Calculated properties

crystal	case	method	remark	result
clean (001) surface of monoclinic WO₃	ordered monolayer of the thiol C6H6S (R-SH → RS* + H*, R = phenyl, H* on a surface anion)	rev-vdW-DF2	this kind of calculation missed its lab check; at one density or more, protons moved, so the layer isn't quite the equation's product	coverage Γ with the lowest energy per adsorbed molecule (1.84 or 3.69) 3.69 molecules/nm²
clean (-111) surface of monoclinic ZrO₂	ordered monolayer of the carboxylic acid C7H6O2 (R-COOH → RCOO* + H*, R = phenyl, H* on a surface anion)	r2SCAN+rVV10 on rev-vdW-DF2 geometries	this kind of calculation missed its lab check	coverage Γ with the lowest energy per adsorbed molecule (2.25 or 4.51) 2.25 molecules/nm²
bare W(110)	ordered monolayer of the amine C10H6F17N (R-NH2 → RNH2*, R = 1H,1H,2H,2H-perfluorodecyl)	BEEF-vdW on rev-vdW-DF2 geometries	this kind of calculation missed its lab check	surface density that minimises the energy per adsorbed molecule (2.36, 2.83 and 3.54 compared) 2.83 molecules/nm²
bare Cu2O(111)	ordered monolayer of the amine C4H11N (R-NH2 → RNH2*, R = butyl)	r2SCAN+rVV10 on rev-vdW-DF2 geometries	this kind of calculation missed its lab check; a non-stoichiometric surface may be more stable; at one density or more, not every molecule is bonded to the surface; at one density or more, includes a rearrangement of the surface	coverage Γ with the lowest energy per adsorbed molecule (3.23 or 4.84) 3.23 molecules/nm²
clean (001) surface of monoclinic HfO₂	ordered monolayer of the thiol C11H24OS (R-SH → RS* + H*, R = 11-hydroxyundecyl, H* on a surface anion)	optB88-vdW on rev-vdW-DF2 geometries	this kind of calculation missed its lab check; at one density or more, includes a rearrangement of the surface	coverage Γ with the lowest energy per adsorbed molecule (2.53 or 3.79) 3.79 molecules/nm²
clean Mo(110)	ordered monolayer of the sulfonic acid C4H10O3S (R-SO3H → RSO3* + ½ H2, R = butyl)	rev-vdW-DF2	this kind of calculation missed its lab check	surface density that minimises the energy per adsorbed molecule (3.58, 4.09 and 4.77 compared) 4.09 molecules/nm²
bare Cu(100)	ordered monolayer of the phosphonic acid C2H7O3P (R-PO(OH)2 → RPO3H* + ½ H2, R = ethyl)	optB88-vdW on rev-vdW-DF2 geometries	this kind of calculation missed its lab check; at one density or more, a proton has passed between the heads, so the equation gives their average form	surface density that minimises the energy per adsorbed molecule (3.94, 4.51 and 5.26 compared) 5.26 molecules/nm²
(0001)-oriented alpha-quartz SiO₂ substrate with 9.7 geminal surface hydroxyls per nm²	ordered monolayer of the aminosilane C16H37NSi (O-H* + R-SiMe2(NMe2) → O-SiMe2R* + HNMe2, R = dodecyl)	r2SCAN+rVV10 on rev-vdW-DF2 geometries	this kind of calculation missed its lab check	surface density that minimises the energy per adsorbed molecule (1.95, 2.44 and 3.25 compared) 1.95 molecules/nm²
bare anatase TiO2(101)	ordered monolayer of the sulfonic acid C8H18O3S (R-SO3H → RSO3* + H*, R = octyl, H* on a surface anion)	r2SCAN+rVV10 on rev-vdW-DF2 geometries	this kind of calculation missed its lab check	surface density that minimises the energy per adsorbed molecule (2.58, 3.45 and 5.17 compared) 2.58 molecules/nm²
bare α-Al₂O₃(0001) slab	ordered monolayer of the thiol C11H25NS (R-SH → RS* + H*, R = 11-aminoundecyl, H* on a surface anion)	optB88-vdW on rev-vdW-DF2 geometries	this kind of calculation missed its lab check	surface density that minimises the energy per adsorbed molecule (2.56, 3.41 and 5.11 compared) 5.11 molecules/nm²
H/Si(111) (1 ML, on-top sites)	ordered monolayer of the alkene C13H26 (Si-H* + R-CH=CH2 → Si-CH2CH2R*, R = undecyl)	BEEF-vdW on rev-vdW-DF2 geometries	this kind of calculation missed its lab check	surface density that minimises the energy per adsorbed molecule (3.13, 3.91 and 5.21 compared) 3.13 molecules/nm²
unmodified TiN (100) surface	ordered monolayer of the thiol C8H18S (R-SH → RS* + ½ H2, R = octyl)	r2SCAN+rVV10 on rev-vdW-DF2 geometries	this kind of calculation missed its lab check	surface density that minimises the energy per adsorbed molecule (3.2, 3.74 and 4.48 compared) 4.48 molecules/nm²
bare Co(0001)	ordered monolayer of the carboxylic acid C12H24O2 (R-COOH → RCOO* + ½ H2, R = undecyl)	optB88-vdW on rev-vdW-DF2 geometries	this kind of calculation missed its lab check	surface density that minimises the energy per adsorbed molecule (3.81, 4.76 and 5.44 compared) 4.76 molecules/nm²